Calculated properties

Calculations on WSi<sub>2</sub> in I4/mmm (0.2 at.% excess W) with RPBE + transition-state theory with r²SCAN vibrations (remark: the same calculation in r2SCAN missed its lab check on diffusion in compounds; may not be converged with the cell's size; a lower path may exist) yield an E<sub>a</sub> of Si net-transport diffusivity (not tracer) at 300 °C, ⊥ c of 1.14 eV, a base-10 logarithm of the in-plane (basal) diffusion coefficient of Si for net transport rather than tracer motion, in cm²/s, at 100 °C of -18.0, a base-10 logarithm of the in-plane (basal) diffusion coefficient of Si for net transport rather than tracer motion, in cm²/s, at 300 °C of -12.6 and a base-10 logarithm of the in-plane (basal) diffusion coefficient of Si for net transport rather than tracer motion, in cm²/s, at 400 °C of -11.1.
Calculations on a Cl atom (no bond to the surface; accepting 3 H bonds from N) of reacted HCl (split into Cl (with no bond to the surface) and H (on N)) on (111) surface of TiN with a full NH overlayer where the next nitrogen layer would lie (coverage 1.08 per nm²) with r²SCAN+rVV10 (remark: an idealized termination; other products may be lower) yield a d<sub>min</sub>(H···A) for H-bonds accepted from N of 2.04 Å and a height z (z = 0 at the top heavy atom of the adsorbate-free surface) of 2.7 Å.
Calculations on one impact of a neutral 25 eV Ar atom on Mo(110), with half a layer of O in threefold hollows (2×1) (incident along the normal, aimed at a point 0.1 Å from the middle of the widest gap between the top atoms, on a line that passes 1.57 Å from Mo 0.1 Å below the top and 1.60 Å from Mo 0.1 Å below the top, slab at 0 K) with r²SCAN molecular dynamics (remark: one trajectory, not a mean) yield a final kinetic energy E<sub>k</sub> of the atoms left behind after a 371 fs simulation of 6.25 eV, a ΔPE at the last time step (371 fs) of 9.36 eV and a cumulative energy removed by heat-bath damping at the end of the run (t = 371 fs) of 6.68 eV.
With HSE06 on r²SCAN geometries, we obtain for a Zn atom (neighbours O at 1.95, 1.96, 2.05, 2.12 and 2.45 Å; nearest metal Zn at 2.87 Å; 5.66 Å from the defect) at an O vacancy holding one H (charge 0; as H on metal; the missing O was bonded to 3 In; nearest metals In at 2.1 Å, In at 2.2 Å, In at 2.8 Å, In at 3.5 Å and Zn at 3.6 Å) in a-InZnO (In:Zn = 1:5) (remark: a learned potential made the glass; it may ionize in a larger cell; this form is never the stable one in HSE06) a spin-up minus spin-down s-electron count in the atomic PAW sphere of 0.002 electrons, a p-electron spin moment of the atom within its PAW sphere of 0.002 electrons and a spin-up minus spin-down d occupation in the atom's PAW sphere of 0.002 electrons.
Calculations on a Zr atom (in Cl3Zr; bonded to 3 Cl, and to 3 O of the surface) of the adsorbed product of the step O-H* + ZrCl4 → O-ZrCl3* + HCl on hydroxylated β-Ga2O3(010), with 5.8 terminal OH and 5.8 bridging OH per nm² (coverage 0.73 per nm²) with PBEsol ΔSCF on r²SCAN+rVV10 geometries (remark: not checked against measurements; the product may have lower forms; less sure for a transition metal in a compound) yield a Zr 3d5/2 CLS relative to Zr coordinated to 4 Cl in an isolated ZrCl<sub>4</sub> molecule of -1.98 eV.
Calculations on the antipolar Pbca phase of ZrO<sub>2</sub> with Lu substituted on 6.25% of the cation sites and 1.56% of the O sites vacant for charge compensation (clamped to the polar phase's (111) plane at +2% biaxial strain, in its own lowest orientation, one quasi-random Zr30Lu2O63 cell) with DFT (PBEsol) (remark: not checked against measurements) yield a pseudocubic lattice parameter, shortest axis of 5.083 Å, an intermediate edge length of the pseudocubic cell of 5.136 Å and a longest pseudocubic lattice parameter of 5.289 Å.
With DFT (r2SCAN), we obtain for an O atom (bonded to 2 In and 2 Zn; 3.48 Å from the defect) at an O vacancy (charge +2; the missing O was bonded to 2 In and 2 Zn; nearest metals In at 2.4 Å, In at 2.5 Å, Zn at 2.5 Å, Zn at 2.9 Å and Zn at 2.9 Å) in a-InZnO (In:Zn = 1:3) (remark: not checked against measurements; a learned potential made the glass; without the cell's charged background, about 0.2 eV higher per unit of positive charge; with the core hole its sign may differ) an O 1s binding energy shift without final-state effects, relative to the O average in the defect-free film of 0.12 eV and a defect-induced initial-state shift in the O 1s binding energy of the same atom of -0.32 eV.
With DFT (r2SCAN), we obtain for vacancy-assisted Ti migration in MoP in P-6m2 (on Mo's site, paired with a vacancy of Mo) (remark: not checked against measurements; a structure wasn't relaxed in its final electronic state; a saddle isn't fully relaxed; activation energies built on it missed their lab check) an activation energy for migration within the (001) plane of 3.98 eV, an upper limit on the migration energy for diffusion in all three dimensions of 5.33 eV and a highest saddle-point energy for solute jumps, relative to the most stable solute–vacancy pair of 2.83 eV.
With binary-encounter-Bethe (BEB) theory on G0W0 levels//ωB97X-D3(BJ), we obtain for gaseous SiH(OH)3 (name: trihydroxysilane) (remark: not checked against measurements) an energy of the electron-impact ionisation cross-section maximum of 88 eV.
Calculations on the reaction in which HO<sub>2</sub>⁻ in water oxidizes the silicon–silicon bond of the Si model cluster Si(SiH<sub>3</sub>)F<sub>2</sub>-SiH<sub>3</sub> (4 further explicit waters, etchant at 1 mol/L, multistep oxidation) with PBE0-D3(BJ)/SMD//B3LYP-D4 (remark: this method missed its lab check; no saddle was found, so a constrained structure stands in for it; in ωB97M-V/SMD it lies below a neighboring minimum, so is no barrier from that side) yield a ΔG of TS1 for Si-O bond formation at 25 °C with respect to the separate reactants of 24.5 kJ/mol.
With HISS, we obtain for interstitial H near the interface of SiO2 on Si0.75Ge0.25(110) strained to Si (0.2 Å into the Si0.75Ge0.25 from interface 1, bonded to 1 Si at charge +1, bonded to 1 Si at charge -1) (remark: one site in one model; shallow levels aren't counted; its rebonding leaves an atom further out short of a bond; its depth differs with its charge) a thermodynamically stable charge state for E<sub>F</sub> at the Si<sub>0.75</sub>Ge<sub>0.25</sub> valence band maximum of 1 e and a thermodynamically stable charge state at E<sub>F</sub> = E<sub>CBM</sub> in Si<sub>0.75</sub>Ge<sub>0.25</sub> of -1 e.
With transition-state theory with Eckart tunneling on PBE0-D3(BJ)//ωB97X-D3(BJ), we obtain for the gas-phase proton-transfer reaction Pt(CH<sub>3</sub>O)<sub>2</sub>F<sub>4</sub> + CH<sub>3</sub>OH → Pt(CH<sub>3</sub>O)<sub>3</sub>F<sub>3</sub> + HF (remark: the same calculation in ωB97M-V missed its lab check on rates; strong spin-orbit coupling is left out) a log₁₀ of the second-order rate constant (cm³ molecule⁻¹ s⁻¹) in the infinite-pressure limit at 100 °C of -22.5, a log₁₀ of the second-order rate constant (cm³ molecule⁻¹ s⁻¹) in the infinite-pressure limit at 200 °C of -20.6, a log₁₀ of the second-order rate constant (cm³ molecule⁻¹ s⁻¹) in the infinite-pressure limit at 300 °C of -19.4 and a log₁₀ of the second-order rate constant (cm³ molecule⁻¹ s⁻¹) in the infinite-pressure limit at 400 °C of -18.5.
Calculations on a surface Si atom (bonded to Si and 2 Ge, and to Si of the adsorbate; level with the adsorbate-free surface's top heavy atom) beside the adsorbed product of the step Si-H* + SiH3(NiPr2) → Si-SiH3* + HNiPr2 on Si0.5Ge0.5(100)-(2×1), with one H on each dimer atom (coverage 0.82 per nm²) with r²SCAN on r²SCAN+rVV10 geometries (remark: one random arrangement of the alloy; the product may have lower forms) yield a net Bader charge of the silicon atom in the ground state of 0.15 e and a final-state Bader charge of Si, including the core-hole charge of -1.09 e.
With optB88-vdW//rev-vdW-DF2, we obtain for the reaction Pt(CH3)3Cp(g) + 73/8 O2(g) → Pt(s) + 8 CO2(g) + 19/4 H2(g) + 9/4 H2O(g) (remark: this method missed its lab check, putting depositions too far uphill) an electronic reaction energy ΔE<sub>r</sub> of -37.85 eV, a ΔG<sub>rxn</sub> (200 °C, each gas at 1 bar) of -40.80 eV, a ΔG<sub>rxn</sub> (300 °C, each gas at 1 bar) of -41.30 eV and a ΔG<sub>rxn</sub> (400 °C, each gas at 1 bar) of -41.82 eV.
With PBEsol on HSE06 geometries, we obtain for an In antisite on the P site in ZB InP (charge +1, spin 3/2, about Td symmetry, nucleus: P with 4 In at 2.54 to 2.56 Å, 4.24 Å from the atom with the most spin, mean of 12 alike) a net unpaired spin inside the atomic Voronoi polyhedron of 0.066 electrons.
With B2GP-PLYP-D3(BJ)//ωB97X-D3(BJ), we obtain for the gas-phase dissociative ionization e⁻ + Pt(OH)(Me-amd) → Pt(Me-amd) + OH⁺ + 2 e⁻ (Me-amd: N,N'-dimethylacetamidinato) (remark: not checked against measurements) a 0 K thermochemical limit for the reaction of 17.20 eV.
Calculations on the dissociation of adsorbed SiH<sub>3</sub>CH<sub>3</sub> into adsorbed SiH<sub>2</sub>CH<sub>3</sub> and adsorbed H on the Si-terminated (011) surface of PtSi (b < a < c setting) precovered with 5.1 F per nm² (1.58 nm² cell) with harmonic transition-state theory on optB88-vdW//rev-vdW-DF2 (remark: the same calculation in rev-vdW-DF2 missed its lab check on clean surfaces' barriers; it may split as it lands) yield a log10 of the forward rate coefficient in s⁻¹ at 200 °C of 7.7, a log10 of the forward rate coefficient in s⁻¹ at 300 °C of 8.4 and a log10 of the forward rate coefficient in s⁻¹ at 400 °C of 9.0.
With PBEsol on HSE06 geometries, we obtain for Na on the Al site in corundum (Al<sub>2</sub>O<sub>3</sub>) (charge -1, spin 1/2, about C1 symmetry, nucleus: Al with 6 O at 1.86 to 1.97 Å, 2.92 Å from the atom with the most spin) (remark: the isotropic part lacks core polarization) an isotropic hyperfine parameter a for ²⁷Al of -6.46 MHz and a ²⁷Al dipolar hyperfine coupling b (A<sub>∥</sub> = a<sub>iso</sub> + 2b) of 0.54 MHz.
Calculations on Ir on the Ga site in zinc-blende GaAs (net spin 1 μB at charge +1 and 2 μB at charge 0) with DFT (r2SCAN) (remark: the spin is unsure; this method missed its lab check) yield a (1+/0) CTL above the VBM of 0.43 eV and a (1+/0) CTL below the CBM of 0.53 eV.
Calculations on Sn on the Te site in Bi<sub>3</sub>SbTe<sub>6</sub> in R-3m (an ordered alloy, on the 6c site with 3 Bi neighbours at a mean 3.07 Å) with r²SCAN+rVV10 with HSE06 band edges (remark: this method missed its lab check on levels) yield a zero-phonon line for electron capture in charge state +4 of 0.40 eV, a relaxation energy for electron capture in charge state +4 of 0.12 eV, a mean phonon energy E<sub>ph</sub> for capture of an electron by the +4 charge state of 10 meV, a lower bound on the Huang–Rhys factor S for electron capture in charge state +4 of 11.9, a classical electron capture barrier ΔE<sub>b</sub> (initial charge +4) of 0.16 eV and a photoluminescence linewidth at 300 K for recombination of a conduction-band electron with the defect in charge state +4 of 0.19 eV.
With DFT (r2SCAN), we obtain for As-doped ZnO (P63mc, 6.25% of Zn sites substituted, 2.6×10²¹ cm⁻³) (periodic array of neutral dopants, at the undoped r2SCAN lattice, site symmetry m, no spin-orbit coupling) (remark: the same calculation in HSE06 missed its lab check) a calculated doping-induced band gap change between the host-like band edges of 0.505 eV.
With rev-vdW-DF2, we obtain for TaCl5 adsorbed on Al-terminated Al3Ta(110) precovered with 7.2 Cl per nm² (1.4 nm² cell) (remark: the surface itself rearranges; the layer rearranges into a lower form than its reference; may include a further rebuilding of the surface) a sum of net atomic Bader charges over the adsorbate of -0.31 e, a ΔΦ<sub>ads</sub> of -0.02 eV and a maximum harmonic vibrational wavenumber of the adsorbate of 397 1/cm.
With G0W0@ωB97X-D3(BJ)//ωB97X-D3(BJ), we obtain for gaseous In(MeCp) (name: (methylcyclopentadienyl)indium) (remark: not checked against measurements) a binding energy of occupied level 8, counted from the highest, with levels of like energy grouped of 14.5 eV, a binding energy of occupied level 9, counted from the highest, with levels of like energy grouped of 14.5 eV, a binding energy of occupied level 10, counted from the highest, with levels of like energy grouped of 16.4 eV, a binding energy of occupied level 11, counted from the highest, with levels of like energy grouped of 17.3 eV, a binding energy of occupied level 12, counted from the highest, with levels of like energy grouped of 17.8 eV and a binding energy of occupied level 13, counted from the highest, with levels of like energy grouped of 21.0 eV.
With optB88-vdW//rev-vdW-DF2, we obtain for the reaction Ru(acac)2(CO)2* → Ru(CH3C(O)CHC(CH2)O)(acac)(CO)2* + H* on Ru(0001) precovered with 5.7 CO per nm² (1.59 nm² cell, acac: acetylacetonate) (remark: the same calculation in rev-vdW-DF2 missed its lab check on clean surfaces' barriers) a forward activation barrier from the adsorbed reactant of 0.01 eV and a change in apparent activation energy relative to the clean surface, both measured from the gas phase of 0.05 eV.
Calculations on AlH(CH<sub>3</sub>)<sub>2</sub>Cl(ads) → Al(CH<sub>3</sub>)<sub>2</sub>Cl(ads) + H(ads) on Al-terminated NiAl(100) with harmonic transition-state theory on r²SCAN+rVV10//rev-vdW-DF2 (remark: the same calculation in rev-vdW-DF2 missed its lab check on barriers) yield a log10(k<sub>rev</sub>/s⁻¹) at 300 °C, per site at unit coverages of 5.9.
Calculations on CF<sub>2</sub> on the bare InAs(110) surface (coverage 0.64 per nm², intact) with HSE06-D3//r²SCAN+rVV10 (remark: the same calculation in r2SCAN+rVV10 missed its lab check; a bond of the surface opens) yield an adsorption energy (negative if bound) of -1.02 eV.
With RPBE, we obtain for interfacial Al at coincident Ir(111)/Ti(0001) (one solute atom per 1.02 nm², matched at 16:13 surface cells, rotated by 13.9°, Ti strained by 2.7% and 2.7%) (remark: the same calculation in r2SCAN missed its lab check; an idealized interface, with no sites tried inside the Ti; the interface's composition is only metastable; a lower structure may exist; the conductor would break within itself first) a ΔW<sub>sep</sub> per solute atom (Rice-Wang), solute on the Ir fracture surface, negative for embrittlement of -0.39 eV.
Calculations on the etch step (*Si)3CH + HCl(g) → (*Si)3CCl + H2(g) (HCl replacing H) on (000-1)-oriented 4H-SiC in which every outermost carbon atom carries one hydrogen atom (0.98 nm² cell) with HSE06-D3(BJ)//r²SCAN+rVV10 with a ωB97M-V cluster correction (remark: r2SCAN+rVV10 missed its lab check on barriers; on the hexagonally stacked one of this polytype's two terraces) yield an intrinsic activation barrier (referenced to the adsorbed reactants) of 4.02 eV, a transition-state energy relative to the separated reactants of 3.82 eV, a transition-state energy relative to the adsorbed products of 3.20 eV and an overall energy barrier (largest increase from any state to a subsequent one, including desorption) of 4.02 eV.
Calculations on F_i at the Lomer dislocation in Ge in Fd-3m (Burgers vector 1/2⟨110⟩, line along ⟨110⟩, glide plane (001), core structure: 5/7 ring, one defect per 16.1 Å of line) with HSE06 on r²SCAN geometries (remark: the same calculation in r2SCAN missed its lab check in Si; an electronic state is unsure; the crystal between the cell's cores is strongly sheared) yield a segregation energy to the dislocation for charge state +1, sign chosen so that positive means attraction of 1.15 eV and a segregation energy to the dislocation for charge state -1, sign chosen so that positive means attraction of 0.92 eV.
With r²SCAN+rVV10, we obtain for a gain peak (mostly the rock of CH3 bonded to N) in the infrared difference spectrum (after less before, reacting groups only, field normal to the surface, 20 cm-1 line width) of the step SiMe3(NMe2) → SiMe3* + NMe2* on clean Cu(111) (0.9 nm² cell) (remark: not checked against measurements; the product may have lower forms) an IR intensity gained per cell (single-line equivalent at equal height) of 1.7 km/mol.
Calculations on the reaction Ir(EtCp)(cod)(g) + 26/5 N2H4(g) → Ir(s) + 52/5 HCN(g) + 13/2 H2(g) + 23/5 CH4(g) (cod: 1,5-cyclooctadiene) with RPBE//rev-vdW-DF2 (remark: this method missed its lab check, putting depositions too far uphill) yield an electronic reaction energy ΔE<sub>r</sub> of 5.14 eV, a ΔG<sub>rxn</sub> (200 °C, each gas at 1 bar) of -8.41 eV, a ΔG<sub>rxn</sub> (300 °C, each gas at 1 bar) of -10.69 eV and a ΔG<sub>rxn</sub> (400 °C, each gas at 1 bar) of -12.99 eV.
Calculations on tetragonal P42/nmc HfO<sub>2</sub> with N occupying 3.12% of anion sites and compensating V_O on 1.56% of O sites (clamped to the polar phase's (001) plane at 0% biaxial strain, in its own lowest orientation, Hf32O61N2 cell) with DFT (PBEsol) (remark: not checked against measurements; the tetragonal cell is distorted, and is tetragonal only on average) yield an average high-frequency dielectric constant ε<sub>∞</sub> of 5.22.